Simulation summary

Within r²SCAN, monoclinic CdMg2O3 (Cc, #9) is found to have a 44 component of the elastic stiffness tensor in Voigt notation of 33.9 GPa, a 55 component of the elastic stiffness tensor in Voigt notation of 31.5 GPa, a 66 component of the elastic stiffness tensor in Voigt notation of 48.3 GPa, a 15 component of the elastic stiffness tensor in Voigt notation of 24.1 GPa, a 25 component of the elastic stiffness tensor in Voigt notation of -19.7 GPa and a 35 component of the elastic stiffness tensor in Voigt notation of 0.5 GPa.

Within r²SCAN, orthorhombic lead sulfite (Pnma, #62) is found to have a 44 component of the elastic stiffness tensor in Voigt notation of 25.7 GPa, a 55 component of the elastic stiffness tensor in Voigt notation of 26.6 GPa and a 66 component of the elastic stiffness tensor in Voigt notation of 18.4 GPa.